First-principles data

Sc4CuRuAg4 (Cmmm) / PET-OMat-S (machine-learned potential) (remark: doubtful: the cell and its end members may not have kept one structure) / ΔH_mix relative to Sc2RuAg2 (I4/mmm) and Sc2CuAg2 (I4/mmm): 5.646 meV per atom